the (11-20) Sc2TeSe surface (P-6m2) (3.9 Å slab) was studied in WC, where its mean density of states in a window of roughly ±0.2 eV centred on EF equals 0.885 states/eV per atom.

Within vdW-DF2, a slab cut parallel to the (11-20) plane of NiCuAl3 (thickness of about 8 Å, with substitution of the outermost Al by In) (remark: doubtful) is found to have a mean density of states in a window of roughly ±0.2 eV centred on EF of 0.531 states/eV per atom.

Within PBEsol, the (10-10) surface of Hf2NbC3 (P-3m1) (5.6 Å film) (remark: doubtful: the average over energy may be far from the value at the Fermi level itself, and can even change the other way) is found to have a mean density of states in a window of roughly ±0.2 eV centred on EF of 0.366 states/eV per atom.

FeCo3Ge (Cmcm) was studied in PBEsol, where its mean density of states in a window of roughly ±0.2 eV centred on EF equals 0.705 states/eV per atom, its spin polarization near the Fermi level equals -33.83 %, its Hill shear modulus equals 88.68 GPa, its Young's modulus E in the Hill approximation equals 234.5 GPa, its maximum local spin moment equals 2.687 μB and its Poisson's ratio (Hill) equals 0.322.

Within optB88-vdW, the (001) surface of BaYBi (I4/mmm) (9.1 Å film) is found to have a mean density of states in a window of roughly ±0.2 eV centred on EF of 1.242 states/eV per atom.

Within PBEsol, Cr5Al (P4/mmm) (remark: doubtful) is found to have a mean density of states in a window of roughly ±0.2 eV centred on EF of 0.530 states/eV per atom, a spin polarization near the Fermi level of -11.64 % and a maximum local spin moment of 1.416 μB.

The (110) surface of V8Ru (I4/mmm) (12.6 Å film) was studied in r2SCAN+SOC, where its mean density of states in a window of roughly ±0.2 eV centred on EF equals 1.219 states/eV per atom.

Within PBEsol, Co2Sn3 (P6_3/mmc) is found to have a mean density of states in a window of roughly ±0.2 eV centred on EF of 0.721 states/eV per atom, a Hill shear modulus of 53.26 GPa, a Young's modulus E in the Hill approximation of 139.1 GPa, an elastic constant C11 of 170.3 GPa, an elastic constant C12 of 91.27 GPa and an elastic constant C13 of 95.10 GPa.

A slab cut parallel to the (110) plane of NbVMn2 (thickness ≈ 10 Å) was studied in BEEF-vdW, where its mean density of states in a window of roughly ±0.2 eV centred on EF equals 0.875 states/eV per atom.

Ti3Ru2Au (P4/mmm) was studied in vdW-DF2, where its mean density of states in a window of roughly ±0.2 eV centred on EF equals 0.879 states/eV per atom.

Within PBEsol, IrNiSn4 (P4/mmm) is found to have a mean density of states in a window of roughly ±0.2 eV centred on EF of 0.329 states/eV per atom, a Hill shear modulus of 39.45 GPa, a Young's modulus E in the Hill approximation of 105.8 GPa, an elastic constant C11 of 157.9 GPa, an elastic constant C12 of 95.31 GPa and an elastic constant C13 of 80.11 GPa.

The (11-20) surface of NiAgCu2Al6 (P3m1) (6.2 Å film) was studied in r2SCAN+rVV10 (remark: doubtful), where its mean density of states in a window of roughly ±0.2 eV centred on EF equals 0.351 states/eV per atom.

the (1 0 0) Ba6CaMg surface (I4/mmm) (6.4 Å slab) was studied in HSE06, where its mean density of states in a window of roughly ±0.2 eV centred on EF equals 0.710 states/eV per atom.

Within PBEsol, the (0 1 0) MnFe7 surface (Cmmm) (3.9 Å slab) (remark: doubtful) is found to have a mean density of states in a window of roughly ±0.2 eV centred on EF of 1.133 states/eV per atom, a spin polarization near the Fermi level of -29.61 % and a maximum local spin moment of 2.590 μB.

A (111) film of Mn3Rh (about 8 Å thick, with Ir for the outermost Mn) was studied in r²SCAN (remark: doubtful), where its mean density of states in a window of roughly ±0.2 eV centred on EF equals 1.127 states/eV per atom.

the (1 1 0) VMo surface (Pm-3m) (10.7 Å slab) was studied in HISS+SOC, where its mean density of states in a window of roughly ±0.2 eV centred on EF equals 0.588 states/eV per atom.